{"formula": "YInSc₅N₇", "sg": "Cm", "case": "(001) in-plane biaxial strain of +1%", "xc": "DFT-PBEsol", "d_max from Y to its first coordination shell [Å]": 2.355, "strain along the (001) plane normal [%]": -0.582}
{"formula": "BaY₂MnO₅", "sg": "Immm", "case": "+0.8% uniaxial deformation along [100]", "xc": "DFT-PBEsol", "d_max from Y to its first coordination shell [Å]": 2.426}
{"formula": "Y4HfZrO10", "sg": "Amm2", "case": "+1.5% biaxial strain in the (100) plane", "xc": "DFT-PBE", "d_max from Y to its first coordination shell [Å]": 2.451, "strain along the (100) plane normal [%]": -0.979}
{"formula": "La₂YLuO₆", "sg": "Pm", "case": "-2.4% uniaxial deformation along [010]", "xc": "DFT-PBE", "d_max from Y to its first coordination shell [Å]": 2.749, "strain averaged over the two transverse directions [%]": 1.061}
{"formula": "La₂YTaO₇", "sg": "Cmmm", "case": "P = 2.5 GPa", "xc": "DFT-PBEsol", "d_max from Y to its first coordination shell [Å]": 2.577, "change in cell volume [%]": -1.745}
{"formula": "YScNb2O8", "sg": "P2", "case": "+0.75% biaxial strain in the (001) plane", "xc": "DFT-PBEsol", "d_max from Y to its first coordination shell [Å]": 2.580, "strain along the (001) plane normal [%]": -0.359}
{"formula": "yttrium monoaluminate", "sg": "Imma", "case": "+1.5% uniaxial deformation along [001]", "xc": "DFT-PBEsol", "d_max from Y to its first coordination shell [Å]": 2.330, "strain averaged over the two transverse directions [%]": -0.409}
{"formula": "YGaAl₄N₆", "sg": "Cm", "case": "(001) in-plane biaxial strain of +0.5%", "xc": "DFT-PBE", "d_max from Y to its first coordination shell [Å]": 2.312, "strain along the (001) plane normal [%]": -0.361}
{"formula": "ordered Y₃Sc₀.₅In₀.₅N₄", "sg": "C2/m", "case": "+4.5% uniaxial deformation along [100]", "xc": "DFT (r2SCAN)", "d_max from Y to its first coordination shell [Å]": 2.492, "strain averaged over the two transverse directions [%]": -0.763}
{"formula": "YScAlN₃", "sg": "C2/m", "case": "+2.4% uniaxial deformation along [001]", "xc": "DFT-PBE", "d_max from Y to its first coordination shell [Å]": 2.415, "strain averaged over the two transverse directions [%]": -0.760}
{"formula": "Y₃TaO₇", "sg": "Cmcm", "case": "(001) in-plane biaxial strain of -1%", "xc": "DFT-PBE", "d_max from Y to its first coordination shell [Å]": 2.593, "strain along the (001) plane normal [%]": 0.716}
{"formula": "β-YDS", "case": "+1% uniaxial deformation along [010]", "xc": "DFT-PBE", "d_max from Y to its first coordination shell [Å]": 2.333, "strain averaged over the two transverse directions [%]": -0.323}